Calculated properties

PET-OMAD-S+D3(BJ) (machine-learned potential) run on BaMgGeSe4 in P4/nbm finished: E_form = -1.07 eV atom⁻¹
DFT (r2SCAN) run on Cs2PbClI5 in I4mm finished: E_form = -1.22 eV atom⁻¹
r²SCAN+D4 run on K2CdThTe2S2 in P2/m finished: E_form = -1.44 eV atom⁻¹
DFT (r2SCAN) run on titanium germanide Ti5Ge in Cmmm finished: E_form = -0.28 eV atom⁻¹
vdW-DF run on Ti4C3O in Cmmm finished: E_form = -1.49 eV atom⁻¹
DFT (PBEsol) run on Pd3PtNi4Ge2Si2 in I4mm finished: E_form = -0.60 eV atom⁻¹
DFT (LDA) run on ordered InP0.75Sb0.25 in Pmm2 finished: E_form = -0.15 eV atom⁻¹
DFT (PBEsol) run on CsKAuP in P21/m finished: E_form = -0.46 eV atom⁻¹